Calculated properties

| formula | system | functional | remark | result |
|---|---|---|---|---|
| clean Ru(0001) | bis(ethylcyclopentadienyl)ruthenium adsorbed on a full inhibitor layer of 1-octanethiol (bound by OctSH → C8H17S* + ½ H2; 5.7 per nm²), less one molecule per cell,, lateral cell area: 1.57 nm² | r2SCAN+rVV10 | the reference layer relaxed to a lower form | shortest H(molecule)–H(inhibitor) distance 2.22 angstrom; precursor Ru height above the top non-hydrogen atom of the undisturbed layer 3.5 angstrom; q_Bader of the adsorbed molecule 0.01 e |
| clean Mo(110) | reaction Si(OH)(OtBu)3 → Si(OH)(OtBu)2* + OtBu* (Si(OH)(OtBu)3 = tris(tert-butoxy)(hydroxy)silane) at a full inhibitor layer of butanethiol (bound by BuSH → C4H9S* + ½ H2; 5.9 per nm²), surface cell area 1.54 nm², p = 10 Pa | transition-state theory on optB88-vdW//r2SCAN+rVV10 | not checked against measurements; a structure isn't fully relaxed; a surface atom is drawn up, over an unknown barrier; from a constrained structure, not a true saddle; with estimated vibrations | log10 of the rate constant from the adsorbed state in s⁻¹ at 250 °C -85.9 |
| methylated amorphous SiO2 (a model of SiOCH), with 2.8 Si-CH3 and 1.4 OH per nm² | bis(N,N'-diisopropylacetamidinato)cobalt adsorbed on a full inhibitor layer of (dimethylamino)trimethylsilane (bound by SiMe3(NMe2) + H* → SiC3H9* + C2H7N; 0.7 per nm²), 1.45 nm² cell, gas at 10 Pa | transition-state theory on r2SCAN+rVV10 | not checked against measurements; one patch of a glass that a learned potential made; the slab may have a lower form; with estimated vibrations | log10 of the equilibrium site occupancy (fraction of sites) by the intact molecule at 250 °C, neglecting reactions -9.0 |
| bare W(110) | reaction Hf(NMe2)4 → C8H23HfN4* + H* (by C-H scission; Hf(NMe2)4 = tetrakis(dimethylamido)hafnium) at a full inhibitor layer of phenylphosphonic acid (bound by PhPO3H2 → PC6H6O3* + ½ H2; 2.0 per nm²), 1.48 nm² cell | optB88-vdW//r2SCAN+rVV10 | not checked against measurements; an unconfirmed saddle; other bonds change too; the true top may be higher | ΔETS (vs. separated reactants) -0.99 eV; transition-state energy difference between the inhibited and uninhibited surfaces (inhibited − uninhibited, each at its best site) 1.93 eV |
| amorphous Al2O3 surface with an OH density of 7.2 nm⁻² | reaction O-[C3H9Si]* + ZnEt2 → O-ZnEt* + [C3H9Si]Et (ZnEt2 = diethylzinc) at a full inhibitor layer of (dimethylamino)trimethylsilane (bound by SiMe3(NMe2) + H* → SiC3H9* + C2H7N; 2.7 per nm²), less one molecule per cell,, surface cell area 1.11 nm², p = 10 Pa | transition-state theory on r2SCAN+rVV10 | not checked against measurements; one patch of a glass that a learned potential made; the slab has a lower form; with estimated vibrations | log10(A / s⁻¹) for the reaction from the adsorbed state at 250 °C 13.2; log10 of the rate constant from the adsorbed state in s⁻¹ at 250 °C -10.3 |
| clean Cu(110) | reaction C4H9S* → C4H9* + S* at a full inhibitor layer of butanethiol (bound by BuSH → C4H9S* + ½ H2; 5.6 per nm²), lateral cell area: 1.08 nm² | optB88-vdW//r2SCAN+rVV10 | r2SCAN+rVV10 missed its lab check on layers' densities and losses; a surface atom is also pulled from its site; other bonds change too; the products may lie far above their lowest places | reaction energy with products adsorbed 0.34 eV |
| bare C54-TiSi2(001) | reaction C2H3O2* + H2O → AcOH + OH* at a full inhibitor layer of acetic acid (bound by AcOH → C2H3O2* + H*; 3.2 per nm²), 1.57 nm² cell | rev-vdW-DF2//r2SCAN+rVV10 | r2SCAN+rVV10 missed its lab check on layers' densities and losses; the slab has a lower form | ΔETS (vs. separated reactants) -0.10 eV; adsorbed-product state energy with respect to the isolated reactants -0.32 eV; reaction energy from the separated reactants to the separated products 1.01 eV; gaseous product desorption energy 1.33 eV |
| amorphous HfO2 surface with an OH density of 6.7 nm⁻² | H2O adsorbed on a full inhibitor layer of acetic acid (bound by AcOH + OH* → C2H3O2* + H2O; 6.7 per nm²), surface cell area 1.19 nm², p = 10 Pa | transition-state theory on rev-vdW-DF2//r2SCAN+rVV10 | r2SCAN+rVV10 missed its lab check on layers' densities and losses; one patch of a glass that a learned potential made | log10 of the equilibrium site occupancy (fraction of sites) by the intact molecule at 250 °C, neglecting reactions -6.9 |
| bare TiN(100) surface | reaction RuCpEt(CO)2 → Ru(C5H5)Et(CO)* + CO* (RuCpEt(CO)2 = dicarbonyl(cyclopentadienyl)(ethyl)ruthenium) at a full inhibitor layer of bis(dimethylamino)dimethylsilane (bound by SiMe2(NMe2)2 → SiC4H12N* + C2H6N*; 1.1 per nm²), lateral cell area: 1.78 nm² | r2SCAN+rVV10 | not checked against measurements; from a constrained structure, not a true saddle; its electronic state is in doubt | transition-state energy relative to the adsorbed state 1.22 eV |
| bare TaN(100), cubic phase, distorted | MoCl5 adsorbed on a full inhibitor layer of (dimethylamino)trimethylsilane (bound by SiMe3(NMe2) → SiC5H14N* + ½ H2; 1.9 per nm²), surface cell area 1.54 nm², p = 10 Pa | transition-state theory on optB88-vdW//r2SCAN+rVV10 | not checked against measurements; its electronic state is in doubt; the ideal slab's distortion is peculiar to this cell; with estimated vibrations | log10 of the equilibrium site occupancy (fraction of sites) by the intact molecule at 400 °C, neglecting reactions 0.0 |
| wurtzite CoO(0001) with 5.7 bridging OH per nm² (a model of cobalt's native oxide), carrying the product of Mo(CO)6 → Mo(CO)5* + CO | reaction Mo(CO)5* + H2 → Mo(CO)5(H2) (which leaves the surface), surface cell area 1.40 nm², p = 10 Pa | transition-state theory on rev-vdW-DF2//r2SCAN+rVV10 | not checked against measurements; this method nearly closes the oxide's gap | base-10 logarithm of the per-site net rate in s⁻¹ at 150 °C, assuming no competing reactions -5.3; base-10 logarithm of the per-site net rate in s⁻¹ at 250 °C, assuming no competing reactions -3.6; base-10 logarithm of the per-site net rate in s⁻¹ at 350 °C, assuming no competing reactions -2.5; base-10 logarithm of the per-site net rate in s⁻¹ at 450 °C, assuming no competing reactions -1.6 |
| Si(100)-(2×1):NH2,H (one pair per dimer, NH2 confined to one side of the dimer row) | reaction N-H* + MoOCl4 → N-MoOCl3* + HCl, surface cell area 1.18 nm², p = 10 Pa | transition-state theory on HSE06-D3(BJ)//r2SCAN+rVV10 | r2SCAN+rVV10 missed its lab check on sticking probabilities; the path was followed in a higher electronic state | log10 of the reactive sticking probability at 250 °C 0.0 |
| Ge(100)-(2×1), with one H on each dimer atom | reaction AsH3 → AsH2* + H*, 1.28 nm² cell | r2SCAN+rVV10 | not checked against measurements | adsorbed-product state energy with respect to the isolated reactants 0.34 eV |
| amorphous Si3N4 with 4.3×10¹⁴ cm⁻² NH2 and 4.3×10¹⁴ cm⁻² NH | reaction N-H* + MoCp2H2 → N-MoH(C5H5)2* + H2 (MoCp2H2 = bis(cyclopentadienyl)dihydridomolybdenum) at a full inhibitor layer of acetic acid (bound by AcOH + NH2* → C2H3O2* + NH3; 4.3 per nm²), lateral cell area: 1.16 nm² | HSE06-D3(BJ)//r2SCAN+rVV10 | not checked against measurements; its edge-sharing tetrahedra may be unusually reactive; one patch of a glass that a learned potential made; the slab has a lower form | adsorbed-product state energy with respect to the isolated reactants 1.15 eV |
| bare NiSi(010), in the setting Pnma, whose b is the shortest axis | MoO2Cl2 adsorbed on a full inhibitor layer of aniline (bound by aniline → C6H6N* + H*; 2.7 per nm²), 1.13 nm² cell, gas at 10 Pa | transition-state theory on rev-vdW-DF2//r2SCAN+rVV10 | not checked against measurements; the slab has a lower form; with estimated vibrations | log10 of the equilibrium site occupancy (fraction of sites) by the intact molecule at 400 °C, neglecting reactions 0.0 |
| m-ZrO2(-111) hydroxylated with 4.5 bridging OH nm⁻² | (benzene)(1,3-cyclohexadiene)ruthenium adsorbed, surface cell area 1.33 nm², p = 10 Pa | transition-state theory on rev-vdW-DF2//r2SCAN+rVV10 | not checked against measurements | log10 of the equilibrium site occupancy (fraction of sites) by the intact molecule at 250 °C, neglecting reactions -7.6 |
| product state of O-H* + MoCp2H2 → O-MoH(C5H5)2* + H2 on a-TiO2 at 4.1 OH nm⁻² | reaction MoH(C5H5)2* + H2 → MoH2(C5H5)* + CpH, surface cell area 1.46 nm², p = 10 Pa | transition-state theory on r2SCAN+rVV10 | not checked against measurements; a lower path may exist; one patch of a glass that a learned potential made; the adsorbed and transition states count from slightly different forms of the surface; the reference surface relaxed to a lower form; the surface rearranged as it relaxed; with estimated vibrations | base-10 logarithm of the per-site net rate in s⁻¹ at 150 °C, assuming no competing reactions -16.4; base-10 logarithm of the per-site net rate in s⁻¹ at 250 °C, assuming no competing reactions -12.8; base-10 logarithm of the per-site net rate in s⁻¹ at 350 °C, assuming no competing reactions -10.4; base-10 logarithm of the per-site net rate in s⁻¹ at 450 °C, assuming no competing reactions -8.6 |
| Si0.5Ge0.5(100) carrying OH on the Si and H on the Ge of each dimer, alternately on either side of the row | reaction Ge-H* + Ru(EtCp)2 → Ge-Ru(EtCp)* + EtCpH (Ru(EtCp)2 = bis(ethylcyclopentadienyl)ruthenium) at a full inhibitor layer of (dimethylamino)trimethylsilane (bound by SiMe3(NMe2) + H* → SiC3H9* + C2H7N; 3.3 per nm²), less one molecule per cell,, surface cell area 1.22 nm², p = 10 Pa | transition-state theory on rev-vdW-DF2//r2SCAN+rVV10 | not checked against measurements; a higher saddle may lie on the way; from a constrained structure, not a true saddle; one random arrangement of the alloy; with estimated vibrations | log10 of the rate constant from the adsorbed state in s⁻¹ at 250 °C -21.4 |
| clean Rh(111) | reaction Hf(NMe2)4 → C8H23HfN4* + H* (by C-H scission; Hf(NMe2)4 = tetrakis(dimethylamido)hafnium) at a full inhibitor layer of butanethiol (bound by BuSH → C4H9S* + ½ H2; 7.0 per nm²), less one molecule per cell,, surface cell area 0.99 nm², p = 10 Pa | transition-state theory on r2SCAN+rVV10 | not checked against measurements; a surface atom is drawn up, over an unknown barrier; from a constrained structure, not a true saddle; r2SCAN+rVV10's magnetism here may be an artefact; the final products' energy is unknown; the reference layer relaxed to a lower form; with estimated vibrations | base-10 logarithm of the per-site net rate in s⁻¹ at 150 °C, assuming no competing reactions -47.9; base-10 logarithm of the per-site net rate in s⁻¹ at 250 °C, assuming no competing reactions -40.1; base-10 logarithm of the per-site net rate in s⁻¹ at 350 °C, assuming no competing reactions -34.7 |
| model ruthenium native oxide, disordered RuO2 on Ru(0001), OH density 3.8 per nm² | reaction O-H* + Ru(chd)(CO)3 → O-Ru(CO)3(chd·H)* (Ru(chd)(CO)3 = tricarbonyl(1,3-cyclohexadiene)ruthenium), lateral cell area: 1.57 nm² | optB88-vdW//r2SCAN+rVV10 | not checked against measurements; its electronic state is in doubt; one patch of a glass that a learned potential made; other bonds change too | adsorbed-product state energy with respect to the isolated reactants -0.78 eV |
| AlN(0001), with NH2 on three in four of the top Al atoms and NH3 on the rest, carrying the product of Mo(MeCp)(CO)2(NO) → Mo(MeCp)(CO)(NO)* + CO | reaction Mo(MeCp)(CO)(NO)* + H2 → MoH(CO)(NO)* + MeCpH, lateral cell area: 1.00 nm² | HSE06-D3(BJ)//r2SCAN+rVV10 | not checked against measurements; the polar slab has an unscreened field; the reference surface relaxed to a lower form | ΔETS (vs. separated reactants) 1.33 eV; reaction energy from the separated reactants to the separated products 1.52 eV |